Simulation summary

spinel magnesium manganese(III) oxide (space group I4₁/amd, No. 141) by PBE -> calculated lowest direct bandgap 1.20 eV